Relaxed structures from a DFT study of Rh on Pt's site beside a vacancy of Se in free-standing monolayer 1T-PtSe2

They can include metastable forms and reference structures, such as a clean host or a free molecule. Learned potentials proposed many of the starting structures, and made any amorphous part.

A slab (Pt24RhSe49, charge +2, net moment 1 μB), relaxed in r2SCAN+rVV10:
74
Lattice="18.4222 0 0 -9.2111 15.9541 0 0 0 19" pbc="T T F"
Se 16.557 1.086 8.137
Se 1.805 1.07 8.216
Se 5.516 1.062 8.194
Se 9.207 1.054 8.208
Se 12.894 1.066 8.186
Se 7.356 4.246 8.193
Se 11.05 4.247 8.188
Se -0.008 4.267 8.16
Se 3.672 4.261 8.218
Se 14.735 4.264 8.207
Se 9.206 7.433 8.178
Se 12.899 7.441 8.187
Se -1.842 7.457 8.183
Se 1.837 7.461 8.186
Se 5.517 7.453 8.197
Se -3.687 10.645 8.195
Se 0.001 10.648 8.205
Se 7.369 10.639 8.189
Se 11.05 10.618 8.172
Se 3.688 10.654 8.208
Se -5.543 13.833 8.177
Se -1.847 13.832 8.212
Se 1.854 13.832 8.217
Se 5.539 13.841 8.186
Se 9.206 13.838 8.161
Rh 9.158 15.891 9.336
Pt 1.83 3.207 9.444
Pt 16.572 3.199 9.428
Pt 3.653 0.002 9.502
Pt 7.356 0.003 9.532
Pt 11.063 0.006 9.531
Pt 14.747 0.011 9.503
Pt 5.506 3.2 9.513
Pt 9.205 3.185 9.521
Pt 12.903 3.204 9.506
Pt -0.004 6.389 9.501
Pt 3.682 6.379 9.512
Pt 7.362 6.378 9.512
Pt 11.052 6.377 9.508
Pt 14.736 6.377 9.51
Pt -5.527 9.574 9.517
Pt -1.845 9.58 9.521
Pt 1.842 9.582 9.527
Pt 5.528 9.583 9.531
Pt 9.21 9.558 9.506
Pt 11.023 12.746 9.483
Pt -3.704 12.771 9.52
Pt 0.001 12.771 9.532
Pt 3.703 12.776 9.542
Pt 7.386 12.762 9.511
Se 3.611 2.135 10.816
Se 7.343 2.142 10.838
Se 11.069 2.146 10.835
Se 14.795 2.139 10.809
Se -1.82 5.274 10.813
Se 1.813 5.282 10.817
Se 9.207 5.322 10.836
Se -3.687 8.496 10.834
Se -0.003 8.505 10.846
Se 3.684 8.496 10.84
Se 7.374 8.5 10.842
Se 11.048 8.5 10.834
Se -5.554 11.704 10.827
Se -1.856 11.706 10.847
Se 9.21 11.674 10.841
Se -7.461 14.911 10.763
Se -3.715 14.899 10.846
Se 7.407 14.924 10.808
Se 5.523 5.323 10.856
Se 12.891 5.323 10.851
Se 1.849 11.703 10.856
Se 5.547 11.704 10.853
Se -0.002 14.903 10.857
Se 3.703 14.905 10.863

A slab (Pt24RhSe49, charge +2, net moment 3 μB), relaxed in r2SCAN+rVV10:
74
Lattice="18.4222 0 0 -9.2111 15.9541 0 0 0 19" pbc="T T F"
Se 9.207 13.731 8.086
Se -0.003 4.25 8.216
Se 9.206 7.436 8.237
Se -1.84 7.454 8.238
Se 1.834 7.453 8.24
Se 7.358 10.633 8.216
Se 11.056 10.634 8.217
Se -5.526 13.846 8.226
Se 5.519 13.844 8.222
Se 1.794 1.042 8.273
Se 16.622 1.043 8.27
Se 5.502 1.063 8.261
Se 9.206 1.061 8.267
Se 12.912 1.062 8.256
Se 7.354 4.245 8.26
Se 11.059 4.245 8.257
Se 3.672 4.251 8.257
Se 14.744 4.25 8.252
Se 5.51 7.451 8.256
Se 12.903 7.452 8.253
Se -0.004 10.644 8.261
Se 3.677 10.649 8.251
Se -3.685 10.651 8.252
Se -1.852 13.833 8.273
Se 1.843 13.832 8.269
Rh 9.206 15.728 9.339
Pt -1.809 3.186 9.522
Pt 1.802 3.186 9.525
Pt 9.207 9.574 9.541
Pt 7.384 12.777 9.513
Pt 11.029 12.777 9.515
Pt 3.656 0.002 9.578
Pt 7.355 0.009 9.589
Pt 11.06 0.009 9.585
Pt 14.759 0.001 9.572
Pt 5.494 3.197 9.58
Pt 9.207 3.19 9.587
Pt 12.921 3.196 9.575
Pt -0.004 6.379 9.556
Pt 3.672 6.367 9.566
Pt 7.359 6.381 9.572
Pt 11.055 6.381 9.57
Pt 14.742 6.367 9.561
Pt -5.535 9.586 9.57
Pt -1.847 9.576 9.578
Pt 1.839 9.576 9.578
Pt 5.526 9.586 9.571
Pt -3.699 12.776 9.587
Pt -0.004 12.771 9.588
Pt 3.691 12.776 9.583
Se 3.609 2.133 10.899
Se 7.345 2.144 10.903
Se 11.072 2.144 10.899
Se 14.806 2.132 10.894
Se -1.817 5.27 10.873
Se 1.807 5.271 10.876
Se 5.517 5.322 10.909
Se 9.208 5.328 10.896
Se 12.898 5.321 10.905
Se -3.695 8.496 10.887
Se -0.004 8.499 10.898
Se 3.687 8.498 10.889
Se 7.378 8.517 10.886
Se 11.037 8.516 10.884
Se -5.564 11.721 10.882
Se -1.856 11.702 10.907
Se 1.849 11.703 10.906
Se 5.555 11.723 10.88
Se 9.206 11.708 10.867
Se -7.42 14.909 10.878
Se -3.706 14.904 10.914
Se -0.003 14.906 10.908
Se 3.7 14.905 10.908
Se 7.41 14.908 10.878

A slab (Pt24RhSe49, net moment 1 μB), relaxed in r2SCAN+rVV10:
74
Lattice="18.4222 0 0 -9.2111 15.9541 0 0 0 19" pbc="T T F"
Se 0 4.241 8.143
Se 1.827 1.058 8.166
Se 5.526 1.068 8.181
Se 9.21 1.072 8.198
Se 12.895 1.068 8.18
Se 16.594 1.058 8.165
Se 3.684 4.252 8.183
Se 7.369 4.254 8.207
Se 11.052 4.254 8.207
Se 14.738 4.252 8.183
Se -1.845 7.443 8.161
Se 1.845 7.442 8.161
Se 5.53 7.441 8.194
Se 9.211 7.446 8.211
Se 12.891 7.441 8.193
Se -3.692 10.639 8.184
Se 0 10.64 8.178
Se 3.691 10.639 8.183
Se 7.374 10.646 8.202
Se 11.047 10.645 8.202
Se -5.535 13.834 8.186
Se -1.845 13.835 8.191
Se 1.844 13.835 8.19
Se 5.534 13.834 8.185
Se 9.211 13.907 8.243
Pt -1.811 3.176 9.432
Pt 1.81 3.175 9.435
Rh 0 0.034 9.454
Pt 3.672 0.006 9.496
Pt 7.364 0.004 9.515
Pt 11.058 0.004 9.514
Pt 14.75 0.006 9.495
Pt 5.5 3.193 9.51
Pt 9.211 3.189 9.534
Pt 12.922 3.193 9.509
Pt -3.674 6.362 9.497
Pt 0 6.372 9.471
Pt 3.673 6.362 9.497
Pt 7.364 6.381 9.531
Pt 11.057 6.381 9.53
Pt -5.525 9.576 9.518
Pt -1.843 9.569 9.496
Pt 1.842 9.569 9.496
Pt 5.525 9.576 9.518
Pt 9.211 9.582 9.531
Pt -7.383 12.787 9.514
Pt -3.691 12.768 9.508
Pt 0 12.765 9.508
Pt 3.69 12.768 9.507
Pt 7.382 12.788 9.513
Se 3.612 2.128 10.809
Se 7.346 2.133 10.837
Se 11.076 2.133 10.836
Se 14.809 2.128 10.808
Se -1.807 5.276 10.802
Se 1.807 5.276 10.803
Se 5.51 5.317 10.847
Se 12.912 5.316 10.846
Se -3.676 8.491 10.818
Se 0 8.497 10.811
Se 3.675 8.491 10.818
Se 7.365 8.513 10.849
Se 11.057 8.513 10.849
Se -5.533 11.707 10.831
Se -1.845 11.694 10.826
Se 1.844 11.694 10.825
Se 5.532 11.708 10.83
Se 9.211 11.719 10.848
Se -7.403 14.947 10.811
Se -3.691 14.893 10.835
Se 0 14.892 10.837
Se 3.691 14.893 10.834
Se 7.402 14.947 10.81
Se 9.211 5.322 10.857

A slab (Pt24RhSe49, charge +1), relaxed in r2SCAN+rVV10:
74
Lattice="18.4222 0 0 -9.2111 15.9541 0 0 0 19" pbc="T T F"
Se 1.844 1.063 8.189
Se 5.535 1.064 8.176
Se 9.211 1.062 8.192
Se 12.887 1.064 8.176
Se 16.578 1.064 8.191
Se -0.001 4.244 8.155
Se 3.679 4.249 8.2
Se 7.366 4.252 8.178
Se 11.055 4.253 8.178
Se 14.742 4.251 8.201
Se -1.841 7.444 8.164
Se 1.839 7.443 8.164
Se 5.522 7.441 8.17
Se 9.21 7.449 8.169
Se 12.899 7.441 8.17
Se -3.683 10.643 8.18
Se -0.001 10.641 8.187
Se 3.681 10.643 8.179
Se 7.368 10.652 8.175
Se 11.053 10.651 8.175
Se -5.524 13.839 8.181
Se -1.841 13.832 8.198
Se 1.84 13.832 8.198
Se 5.523 13.839 8.181
Se 9.211 13.909 8.237
Pt 1.848 3.188 9.429
Pt 16.573 3.189 9.43
Rh 0.001 0.03 9.452
Pt 3.688 0.004 9.503
Pt 7.368 0.003 9.518
Pt 11.054 0.003 9.517
Pt 14.733 0.004 9.503
Pt 5.518 3.2 9.497
Pt 9.211 3.191 9.51
Pt 12.903 3.201 9.497
Pt -0.001 6.376 9.483
Pt 3.682 6.369 9.491
Pt 7.367 6.385 9.496
Pt 11.054 6.385 9.496
Pt 14.739 6.37 9.492
Pt -5.525 9.577 9.499
Pt -1.843 9.57 9.501
Pt 1.842 9.57 9.5
Pt 5.524 9.577 9.498
Pt 9.21 9.582 9.496
Pt -7.379 12.779 9.496
Pt -3.688 12.767 9.51
Pt 0 12.764 9.519
Pt 3.687 12.767 9.51
Pt 7.379 12.779 9.496
Se 3.634 2.137 10.807
Se 7.353 2.143 10.823
Se 11.068 2.143 10.823
Se 14.787 2.137 10.807
Se -1.817 5.28 10.808
Se 1.816 5.28 10.808
Se 5.528 5.326 10.836
Se 9.21 5.33 10.824
Se 12.892 5.327 10.837
Se -3.686 8.491 10.811
Se 0 8.496 10.82
Se 3.685 8.491 10.81
Se 7.371 8.512 10.817
Se 11.05 8.512 10.818
Se -5.54 11.702 10.818
Se -1.848 11.691 10.834
Se 1.847 11.691 10.833
Se 5.539 11.702 10.818
Se 9.211 11.707 10.826
Se -7.407 14.938 10.792
Se -3.687 14.89 10.843
Se 0 14.894 10.845
Se 3.686 14.89 10.842
Se 7.407 14.939 10.792

A slab (Pt24RhSe49, charge +1, net moment 2 μB), relaxed in r2SCAN+rVV10:
74
Lattice="18.4222 0 0 -9.2111 15.9541 0 0 0 19" pbc="T T F"
Se 16.572 1.092 8.117
Se 5.511 1.06 8.23
Se 9.217 1.058 8.241
Se 12.918 1.063 8.216
Se 7.364 4.242 8.24
Se 11.056 4.243 8.231
Se 0.005 4.264 8.166
Se 3.683 4.255 8.222
Se 14.739 4.263 8.204
Se 9.211 7.435 8.229
Se 12.899 7.442 8.221
Se -1.84 7.456 8.195
Se 1.848 7.459 8.2
Se 5.53 7.451 8.232
Se -3.687 10.644 8.217
Se 0.007 10.649 8.22
Se 7.378 10.648 8.235
Se 11.053 10.625 8.216
Se 3.699 10.652 8.23
Se -5.545 13.835 8.21
Se -1.842 13.835 8.231
Se 1.864 13.833 8.235
Se 5.555 13.837 8.217
Se 9.207 13.842 8.198
Se 1.783 1.063 8.251
Pt -1.808 3.186 9.445
Rh 9.124 15.915 9.378
Pt 3.641 0.006 9.531
Pt 14.779 0.012 9.526
Pt 1.798 3.195 9.483
Pt 12.93 3.196 9.535
Pt -3.67 6.369 9.526
Pt 0.003 6.387 9.507
Pt 3.678 6.369 9.532
Pt -5.521 9.574 9.547
Pt -1.839 9.579 9.534
Pt 1.849 9.58 9.54
Pt -3.697 12.773 9.54
Pt 0.007 12.773 9.549
Pt 11.026 12.764 9.523
Pt 7.36 0.004 9.558
Pt 11.079 0.007 9.554
Pt 5.494 3.191 9.551
Pt 9.213 3.183 9.565
Pt 7.366 6.375 9.557
Pt 11.061 6.374 9.551
Pt 5.535 9.58 9.559
Pt 9.216 9.565 9.552
Pt 3.71 12.776 9.562
Pt 7.394 12.777 9.559
Se 14.826 2.137 10.836
Se -1.804 5.27 10.825
Se 1.808 5.286 10.838
Se -7.465 14.928 10.811
Se 3.6 2.132 10.856
Se 7.346 2.135 10.875
Se 11.086 2.139 10.87
Se 5.513 5.317 10.881
Se 9.214 5.318 10.88
Se 12.914 5.315 10.87
Se -3.673 8.494 10.853
Se 0.003 8.506 10.853
Se 3.684 8.494 10.86
Se 7.375 8.503 10.881
Se 11.058 8.502 10.872
Se -5.544 11.71 10.854
Se -1.847 11.706 10.861
Se 1.854 11.704 10.871
Se 5.548 11.705 10.883
Se 9.22 11.69 10.881
Se -3.714 14.9 10.865
Se 0.009 14.903 10.875
Se 3.721 14.906 10.88
Se 7.401 14.925 10.881

A slab (Pt24RhSe49, charge +1), relaxed in HSE06:
74
Lattice="18.4601 0 0 -9.23 15.9869 0 0 0 19" pbc="T T F"
Se 1.844 1.061 8.22
Se 5.549 1.067 8.2
Se 9.23 1.064 8.213
Se 12.912 1.067 8.2
Se 16.616 1.061 8.22
Se 0 4.252 8.176
Se 3.691 4.259 8.226
Se 7.383 4.261 8.199
Se 11.077 4.261 8.199
Se 14.769 4.259 8.225
Se -1.846 7.459 8.185
Se 1.846 7.459 8.185
Se 5.536 7.456 8.188
Se 9.23 7.462 8.184
Se 12.924 7.456 8.188
Se -3.689 10.664 8.2
Se 0 10.663 8.208
Se 3.689 10.664 8.2
Se 7.384 10.667 8.192
Se 11.077 10.667 8.192
Se -5.535 13.865 8.206
Se -1.844 13.861 8.22
Se 1.844 13.861 8.22
Se 5.535 13.865 8.206
Se 9.23 13.928 8.265
Pt 1.865 3.2 9.43
Pt 16.595 3.2 9.43
Pt 3.696 0.001 9.506
Pt 7.385 0.002 9.519
Pt 11.076 0.002 9.519
Pt 14.764 0.001 9.505
Pt 5.538 3.208 9.499
Pt 9.23 3.197 9.51
Pt 12.922 3.208 9.499
Pt 0 6.389 9.481
Pt 3.697 6.39 9.491
Pt 7.386 6.399 9.494
Pt 11.074 6.399 9.494
Pt 14.763 6.39 9.491
Pt -5.536 9.595 9.496
Pt -1.846 9.59 9.5
Pt 1.847 9.59 9.5
Pt 5.537 9.596 9.495
Pt 9.23 9.598 9.491
Pt -3.694 12.791 9.51
Pt 0 12.789 9.518
Pt 3.694 12.791 9.51
Pt 7.391 12.795 9.497
Pt 11.069 12.795 9.497
Rh 9.23 15.983 9.477
Se 3.646 2.144 10.78
Se 7.372 2.147 10.803
Se 11.088 2.147 10.803
Se 14.814 2.144 10.78
Se -1.827 5.293 10.777
Se 1.828 5.293 10.777
Se 5.546 5.342 10.816
Se 9.23 5.342 10.802
Se 12.914 5.342 10.816
Se -3.694 8.511 10.789
Se 0 8.513 10.797
Se 3.694 8.511 10.789
Se 7.388 8.529 10.793
Se 11.073 8.529 10.793
Se -5.547 11.721 10.796
Se -1.85 11.714 10.811
Se 1.851 11.714 10.811
Se 5.548 11.721 10.796
Se 9.23 11.722 10.803
Se -3.692 14.919 10.822
Se 0 14.923 10.824
Se 3.692 14.919 10.821
Se -7.414 14.952 10.775
Se 7.414 14.952 10.775

A slab (Pt24RhSe49, charge +1, net moment 2 μB), relaxed in HSE06:
74
Lattice="18.4601 0 0 -9.23 15.9869 0 0 0 19" pbc="T T F"
Se 16.589 1.065 8.143
Se 5.523 1.069 8.24
Se 12.925 1.062 8.232
Se -0.002 4.264 8.181
Se 3.699 4.275 8.222
Se 7.374 4.256 8.246
Se 11.071 4.251 8.237
Se 14.77 4.258 8.223
Se 12.923 7.448 8.218
Se -1.848 7.467 8.204
Se 1.848 7.475 8.213
Se 5.537 7.477 8.24
Se 9.224 7.452 8.226
Se 11.079 10.633 8.199
Se -3.692 10.661 8.221
Se 0.003 10.668 8.235
Se 3.698 10.677 8.24
Se 7.388 10.682 8.232
Se -5.543 13.861 8.207
Se -1.847 13.863 8.244
Se 5.548 13.87 8.23
Se 9.242 13.852 8.176
Se 1.785 1.061 8.275
Se 9.224 1.063 8.251
Se 1.854 13.862 8.254
Pt -1.828 3.19 9.437
Rh 9.166 15.898 9.354
Pt 3.655 0.003 9.514
Pt 7.369 0.004 9.548
Pt 11.081 0.007 9.549
Pt 14.781 0.01 9.527
Pt 1.804 3.206 9.478
Pt 5.508 3.202 9.539
Pt 12.939 3.202 9.525
Pt -0.002 6.395 9.496
Pt 3.687 6.391 9.521
Pt 7.378 6.395 9.539
Pt 11.075 6.389 9.529
Pt 14.773 6.381 9.511
Pt -5.535 9.585 9.52
Pt -1.847 9.593 9.523
Pt 1.849 9.599 9.532
Pt 5.545 9.611 9.542
Pt 9.231 9.588 9.52
Pt -3.704 12.793 9.525
Pt 0 12.796 9.545
Pt 7.403 12.815 9.531
Pt 11.059 12.775 9.48
Pt 9.223 3.194 9.551
Pt 3.703 12.803 9.553
Se 3.615 2.137 10.82
Se 7.357 2.142 10.844
Se 11.094 2.147 10.837
Se 14.837 2.143 10.805
Se -1.817 5.277 10.786
Se 1.816 5.299 10.8
Se 5.526 5.334 10.845
Se 9.227 5.335 10.841
Se 12.927 5.331 10.835
Se -3.689 8.507 10.813
Se -0.001 8.518 10.821
Se 3.695 8.52 10.826
Se 7.391 8.531 10.838
Se 11.073 8.523 10.822
Se -5.562 11.723 10.806
Se -1.859 11.723 10.831
Se 1.851 11.726 10.845
Se 5.56 11.745 10.843
Se 9.238 11.72 10.824
Se -7.478 14.929 10.753
Se -3.726 14.926 10.829
Se -0.005 14.93 10.849
Se 7.403 14.973 10.84
Se 3.704 14.934 10.857

A slab (Pt24RhSe49, net moment 1 μB), relaxed in HSE06:
74
Lattice="18.4601 0 0 -9.23 15.9869 0 0 0 19" pbc="T T F"
Se 1.829 1.058 8.2
Se 5.537 1.071 8.208
Se 9.23 1.073 8.221
Se 12.923 1.071 8.208
Se 16.631 1.058 8.199
Se 0 4.252 8.167
Se 3.695 4.262 8.206
Se 7.384 4.261 8.228
Se 11.076 4.261 8.228
Se 14.767 4.261 8.208
Se -1.851 7.46 8.183
Se 1.85 7.46 8.183
Se 5.543 7.456 8.211
Se 9.23 7.46 8.226
Se 12.918 7.455 8.212
Se -3.698 10.662 8.205
Se 0 10.663 8.201
Se 3.699 10.662 8.205
Se 7.39 10.665 8.22
Se 11.071 10.665 8.22
Se -5.547 13.862 8.213
Se -1.849 13.864 8.215
Se 1.849 13.864 8.215
Se 5.547 13.862 8.213
Se 9.23 13.932 8.274
Pt -1.821 3.19 9.438
Pt 1.821 3.19 9.439
Rh 0 0.012 9.476
Pt 3.679 0.005 9.504
Pt 7.379 0.004 9.518
Pt 11.081 0.004 9.518
Pt 14.782 0.005 9.503
Pt 5.515 3.2 9.513
Pt 9.23 3.195 9.534
Pt 12.945 3.2 9.514
Pt -3.685 6.381 9.497
Pt 0 6.388 9.472
Pt 3.685 6.381 9.497
Pt 7.381 6.394 9.527
Pt 11.079 6.394 9.527
Pt -5.537 9.595 9.515
Pt -1.846 9.59 9.496
Pt 1.847 9.59 9.496
Pt 5.537 9.595 9.515
Pt 9.23 9.599 9.527
Pt -7.395 12.807 9.518
Pt -3.698 12.794 9.51
Pt 0 12.792 9.509
Pt 3.698 12.794 9.51
Pt 7.396 12.807 9.518
Se 3.624 2.135 10.791
Se 7.363 2.138 10.817
Se 11.097 2.138 10.817
Se 14.837 2.135 10.791
Se -1.815 5.293 10.779
Se 1.815 5.293 10.779
Se 5.525 5.332 10.825
Se 9.23 5.334 10.833
Se 12.935 5.331 10.825
Se -3.684 8.511 10.796
Se 0 8.516 10.79
Se 3.684 8.511 10.796
Se 7.381 8.529 10.824
Se 11.079 8.529 10.824
Se -5.542 11.727 10.81
Se -1.847 11.718 10.805
Se 1.848 11.718 10.805
Se 5.542 11.727 10.81
Se 9.23 11.734 10.827
Se -3.697 14.922 10.818
Se 0 14.922 10.818
Se 3.697 14.922 10.817
Se -7.412 14.964 10.798
Se 7.412 14.964 10.799

A slab (Pt24RhSe49, charge -1), relaxed in r2SCAN+rVV10:
74
Lattice="18.4222 0 0 -9.2111 15.9541 0 0 0 19" pbc="T T F"
Se 1.817 1.055 8.136
Se 16.605 1.055 8.134
Se 0 4.234 8.12
Se 5.523 1.073 8.175
Se 9.21 1.081 8.196
Se 12.898 1.073 8.173
Se 3.7 4.261 8.157
Se 7.377 4.257 8.224
Se 11.044 4.257 8.224
Se 14.722 4.26 8.157
Se -1.852 7.44 8.153
Se 1.851 7.44 8.154
Se 5.538 7.444 8.21
Se 9.211 7.446 8.243
Se 12.883 7.444 8.209
Se -3.7 10.634 8.183
Se 0 10.637 8.165
Se 3.699 10.634 8.183
Se 7.377 10.638 8.219
Se 11.044 10.639 8.219
Se -5.542 13.829 8.18
Se -1.848 13.835 8.177
Se 1.847 13.835 8.176
Se 5.541 13.829 8.179
Se 9.211 13.901 8.236
Rh 0 0.054 9.428
Pt -1.777 3.16 9.414
Pt 1.775 3.159 9.417
Pt 3.661 0.01 9.477
Pt 7.361 0.005 9.505
Pt 11.061 0.005 9.505
Pt 14.76 0.01 9.476
Pt 5.486 3.186 9.516
Pt 12.935 3.187 9.514
Pt -3.665 6.356 9.499
Pt 0 6.365 9.452
Pt 3.665 6.356 9.5
Pt -5.526 9.576 9.532
Pt -1.843 9.567 9.487
Pt 1.842 9.567 9.488
Pt 5.525 9.576 9.532
Pt -7.385 12.798 9.522
Pt -3.693 12.769 9.5
Pt 0 12.765 9.493
Pt 3.692 12.769 9.499
Pt 7.384 12.798 9.522
Pt 9.211 3.187 9.55
Pt 7.361 6.378 9.555
Pt 11.06 6.378 9.555
Pt 9.211 9.585 9.557
Se 3.591 2.123 10.797
Se 7.342 2.12 10.844
Se 11.08 2.12 10.843
Se 14.831 2.123 10.795
Se -1.797 5.262 10.785
Se 1.796 5.263 10.786
Se 5.494 5.307 10.85
Se 12.927 5.306 10.849
Se -3.666 8.492 10.824
Se -0.001 8.493 10.798
Se 3.666 8.492 10.824
Se -5.526 11.715 10.838
Se -1.842 11.696 10.814
Se 1.841 11.696 10.814
Se 5.525 11.716 10.838
Se -3.695 14.895 10.821
Se 0 14.888 10.824
Se 3.694 14.895 10.82
Se -7.404 14.965 10.808
Se 7.402 14.965 10.808
Se 9.211 5.314 10.88
Se 7.359 8.515 10.872
Se 11.063 8.515 10.872
Se 9.21 11.733 10.86

A slab (Pt24RhSe49, charge -1, net moment 2 μB), relaxed in r2SCAN+rVV10:
74
Lattice="18.4222 0 0 -9.2111 15.9541 0 0 0 19" pbc="T T F"
Se 3.796 4.306 8.115
Se 14.626 4.305 8.113
Se 1.821 1.049 8.219
Se 16.602 1.049 8.218
Se 5.528 1.065 8.193
Se 9.211 1.076 8.2
Se 12.894 1.065 8.192
Se 0.001 4.197 8.203
Se 7.383 4.266 8.201
Se 11.039 4.265 8.2
Se -1.846 7.432 8.17
Se 1.847 7.432 8.171
Se 5.543 7.462 8.198
Se 9.211 7.465 8.217
Se 12.879 7.462 8.197
Se -3.696 10.636 8.196
Se 0 10.631 8.18
Se 3.696 10.636 8.197
Se 7.378 10.656 8.229
Se 11.045 10.656 8.228
Se -5.539 13.831 8.216
Se -1.846 13.828 8.194
Se 1.847 13.828 8.194
Se 5.539 13.83 8.216
Se 9.211 13.905 8.29
Rh 0 0.009 9.503
Pt 3.681 0.006 9.525
Pt 7.368 0.001 9.519
Pt 11.055 0.001 9.519
Pt 14.741 0.006 9.524
Pt 1.833 3.162 9.479
Pt 5.525 3.196 9.507
Pt 9.211 3.192 9.535
Pt 12.898 3.196 9.507
Pt 16.589 3.163 9.477
Pt 0 6.357 9.484
Pt 3.688 6.367 9.495
Pt 7.37 6.389 9.531
Pt 11.053 6.389 9.531
Pt 14.735 6.367 9.494
Pt -5.526 9.581 9.537
Pt -1.842 9.561 9.501
Pt 1.842 9.561 9.501
Pt 5.527 9.581 9.538
Pt -3.687 12.765 9.523
Pt 0 12.759 9.51
Pt 3.687 12.765 9.524
Pt 9.211 9.589 9.554
Pt -7.379 12.79 9.554
Pt 7.38 12.789 9.555
Se 3.653 2.142 10.814
Se 7.353 2.121 10.85
Se 11.069 2.122 10.849
Se 14.769 2.142 10.813
Se -1.834 5.274 10.792
Se 1.834 5.274 10.793
Se 5.522 5.318 10.84
Se 12.901 5.318 10.839
Se -3.671 8.492 10.832
Se 0 8.493 10.816
Se 3.672 8.493 10.833
Se -1.838 11.688 10.832
Se 1.838 11.688 10.832
Se 0 14.884 10.84
Se 9.211 5.321 10.857
Se 7.365 8.514 10.865
Se 11.058 8.514 10.865
Se -5.519 11.71 10.862
Se 5.519 11.71 10.863
Se 9.211 11.718 10.887
Se -7.382 14.946 10.859
Se -3.672 14.887 10.852
Se 3.672 14.888 10.852
Se 7.383 14.946 10.859

A slab (Pt24RhSe49, charge -1, net moment 2 μB), relaxed in HSE06:
74
Lattice="18.4601 0 0 -9.23 15.9869 0 0 0 19" pbc="T T F"
Se 3.818 4.323 8.133
Se 14.642 4.323 8.133
Se 1.824 1.045 8.248
Se 16.636 1.045 8.247
Se 5.54 1.068 8.219
Se 9.23 1.078 8.225
Se 12.92 1.068 8.219
Se 0 4.208 8.232
Se 7.402 4.275 8.228
Se 11.058 4.275 8.228
Se -1.853 7.449 8.197
Se 1.853 7.449 8.197
Se 5.558 7.477 8.223
Se 9.23 7.479 8.241
Se 12.902 7.477 8.223
Se -3.704 10.657 8.22
Se 0 10.652 8.204
Se 3.704 10.657 8.22
Se -5.551 13.855 8.241
Se -1.851 13.857 8.218
Se 1.851 13.856 8.218
Se 5.551 13.855 8.241
Se 7.393 10.673 8.251
Se 11.067 10.673 8.25
Se 9.23 13.924 8.314
Pt 3.69 0.004 9.529
Pt 7.383 0 9.522
Pt 11.077 0 9.522
Pt 14.771 0.004 9.529
Pt 1.848 3.175 9.479
Pt 5.543 3.204 9.511
Pt 9.23 3.198 9.542
Pt 12.917 3.204 9.511
Pt 16.612 3.176 9.478
Pt 0 6.371 9.488
Pt 3.701 6.387 9.498
Pt 7.387 6.402 9.536
Pt 11.073 6.402 9.536
Pt 14.759 6.387 9.497
Pt -5.538 9.6 9.54
Pt -1.846 9.582 9.504
Pt 1.846 9.582 9.504
Pt 5.538 9.6 9.54
Pt -3.693 12.79 9.526
Pt 0 12.784 9.512
Pt 3.694 12.79 9.526
Rh 9.23 15.973 9.515
Pt 9.23 9.605 9.557
Pt -7.392 12.808 9.556
Pt 7.393 12.808 9.556
Se 3.669 2.146 10.792
Se 7.372 2.123 10.834
Se 11.088 2.123 10.834
Se 14.791 2.147 10.791
Se -1.844 5.29 10.77
Se 1.844 5.29 10.77
Se 5.536 5.33 10.822
Se 9.23 5.332 10.843
Se 12.925 5.33 10.822
Se -3.68 8.514 10.816
Se 0 8.514 10.797
Se 3.68 8.514 10.816
Se 7.38 8.531 10.848
Se 11.081 8.531 10.848
Se -5.53 11.732 10.842
Se -1.841 11.712 10.812
Se 1.841 11.712 10.813
Se 5.53 11.732 10.842
Se -3.677 14.916 10.834
Se 0 14.912 10.821
Se 3.678 14.916 10.834
Se -7.392 14.963 10.84
Se 7.393 14.963 10.84
Se 9.23 11.737 10.867

A slab (Pt24RhSe49, charge -1), relaxed in HSE06:
74
Lattice="18.4601 0 0 -9.23 15.9869 0 0 0 19" pbc="T T F"
Se 1.82 1.049 8.187
Se 16.64 1.049 8.187
Se 5.535 1.073 8.2
Se 9.23 1.081 8.214
Se 12.925 1.073 8.2
Se 0 4.232 8.167
Se 3.747 4.288 8.155
Se 7.395 4.267 8.233
Se 11.065 4.267 8.233
Se 14.713 4.288 8.155
Se -1.855 7.454 8.174
Se 1.855 7.454 8.174
Se 5.553 7.464 8.22
Se 9.23 7.466 8.247
Se 12.907 7.464 8.219
Se -3.706 10.656 8.201
Se 0 10.657 8.183
Se 3.706 10.656 8.201
Se 7.394 10.665 8.236
Se 11.066 10.665 8.236
Se -5.554 13.856 8.212
Se -1.852 13.861 8.198
Se 1.852 13.861 8.198
Se 5.554 13.856 8.211
Se 9.23 13.929 8.278
Pt -1.806 3.174 9.434
Pt 1.806 3.174 9.434
Rh 0 0.017 9.468
Pt 3.675 0.006 9.493
Pt 7.378 0.003 9.505
Pt 11.082 0.003 9.505
Pt 14.785 0.006 9.493
Pt 5.515 3.197 9.508
Pt 9.23 3.194 9.541
Pt 12.946 3.197 9.508
Pt 0 6.376 9.457
Pt 3.684 6.377 9.491
Pt 7.381 6.394 9.54
Pt 11.079 6.394 9.54
Pt 14.776 6.377 9.491
Pt -5.538 9.596 9.525
Pt -1.846 9.585 9.484
Pt 1.846 9.585 9.484
Pt 5.538 9.596 9.526
Pt 9.23 9.602 9.548
Pt -7.396 12.814 9.53
Pt -3.698 12.793 9.502
Pt 0 12.789 9.49
Pt 3.698 12.793 9.502
Pt 7.396 12.814 9.53
Se 3.627 2.134 10.778
Se 7.363 2.123 10.82
Se 11.097 2.124 10.82
Se 14.833 2.134 10.778
Se -1.818 5.284 10.758
Se 1.818 5.284 10.758
Se 5.517 5.323 10.818
Se 9.23 5.327 10.845
Se 12.943 5.323 10.818
Se -3.676 8.513 10.798
Se 0 8.513 10.774
Se 3.676 8.513 10.798
Se 7.376 8.531 10.841
Se 11.084 8.531 10.841
Se -5.534 11.734 10.818
Se -1.843 11.717 10.79
Se 1.843 11.717 10.79
Se 5.534 11.734 10.818
Se 9.23 11.745 10.843
Se -3.692 14.921 10.806
Se 0 14.916 10.801
Se 3.693 14.921 10.806
Se -7.404 14.975 10.807
Se 7.404 14.975 10.807
